Calculations on GaAl2As3 (1 0 0) (I-4m2) (6.0 Å thick film) with GGA-PBE (remark: doubtful: it includes the strain energy of another functional's geometry) yield a surface energy per unit area of 0.70 J m⁻².
With MACE-MPA-0 (machine-learned potential), we obtain for ErTlSeTe (11-20) (R3m) (4.3 Å thick film) a surface energy per unit area of 0.32 J m⁻².
With GGA-PBEsol, we obtain for the (010) surface of PtNiCu2 (Cm) (4.0 Å film) a surface energy per unit area of 2.20 J m⁻².
Calculations on the (11-20) surface of wurtzite CdTe (P63mc) (11.5 Å film) with SCAN (remark: doubtful: it includes the strain energy of another functional's geometry) yield a surface energy per unit area of 0.24 J m⁻².
Calculations on Al2CS (11-20) (R3m) (6.9 Å thick film) with GGA-PBE yield a surface energy per unit area of 1.17 J m⁻².
Calculations on cubic scandium(III) nitride (0 0 1) (15.8 Å thick film) with MACE-MPA-0 (machine-learned potential) yield a surface energy per unit area of 1.39 J m⁻².
Calculations on the (11-20) surface of FePd (R-3m) (8.0 Å film) with GGA-PBEsol yield a surface energy per unit area of 2.03 J m⁻².
With RPBE, we obtain for the (11-20) surface of GaAlO3 (R3c) (4.9 Å film) (remark: doubtful: it includes the strain energy of another functional's geometry) a surface energy per unit area of 1.42 J m⁻².
With GGA-PBEsol, we obtain for the (0 1 0) surface of rammelsbergite (nickel diarsenide) (11.5 Å thick film) a surface energy per unit area of 1.18 J m⁻².
Calculations on the (001) surface of NiCu (P4/nmm) (14.1 Å film) with PET-OMat-S (machine-learned potential) yield a surface energy per unit area of 1.67 J m⁻².
Calculations on Fe3Ge (1 1 1) (Pm-3m) (4.2 Å thick film) with GGA-PBE yield a surface energy per unit area of 1.56 J m⁻².
With GGA-PBEsol, we obtain for ordered Al0.5In0.5N (1 1 0) (P4/mmm) (6.6 Å thick film) a surface energy per unit area of 0.79 J m⁻².
With r²SCAN, we obtain for the (110) surface of ScVSi4 (F222) (4.1 Å film) (remark: doubtful: it includes the strain energy of another functional's geometry) a surface energy per unit area of 1.19 J m⁻².
Calculations on the (101) surface of ε-TiH2 (I4/mmm) (12.6 Å film) with GGA-PBEsol yield a surface energy per unit area of 1.54 J m⁻².
With SevenNet-0 (machine-learned potential), we obtain for δ-Al3Ni2 (10-10) (10.5 Å thick film) a surface energy per unit area of 1.65 J m⁻².
With GGA-PBE, we obtain for monoclinic hafnium(IV) oxide (0 1 0) (P2_1/c) (10.3 Å thick film) (remark: doubtful: it includes the strain energy of another functional's geometry) a surface energy per unit area of 2.53 J m⁻².
Calculations on the (10-10) surface of AuCuSb2 (P-3m1) (3.7 Å film) with r²SCAN (remark: doubtful: it includes the strain energy of another functional's geometry) yield a surface energy per unit area of 0.28 J m⁻².
Calculations on WRu3 (0001) (P6_3/mmc) (4.3 Å thick film) with GGA-PBEsol yield a surface energy per unit area of 2.78 J m⁻².
Calculations on hexagonal trilithium phosphide (11-20) (10.6 Å thick film) with GGA-PBE yield a surface energy per unit area of 0.74 J m⁻².
Calculations on the (10-11) surface of dimolybdenum nitride (Mo2N) (R-3m) (4.9 Å thick film) with GGA-PBE (remark: doubtful: it includes the strain energy of another functional's geometry) yield a surface energy per unit area of 2.09 J m⁻².
With LDA, we obtain for the (100) surface of GaAl2P3 (I-4m2) (7.8 Å film) (remark: doubtful: it includes the strain energy of another functional's geometry) a surface energy per unit area of 1.03 J m⁻².
With PET-OMAD-S+D3(BJ) (machine-learned potential), we obtain for rocksalt magnesium monosulfide (0 0 1) (12.9 Å thick film) a surface energy per unit area of 0.80 J m⁻².
Calculations on TiVSi4 (1 1 0) (F222) (4.1 Å thick film) with revPBE (remark: doubtful: it includes the strain energy of another functional's geometry) yield a surface energy per unit area of 1.69 J m⁻².
Calculations on FeB-type titanium monosilicide (1 0 0) (Pnma) (9.8 Å thick film) with PET-OMat-S (machine-learned potential) yield a surface energy per unit area of 2.27 J m⁻².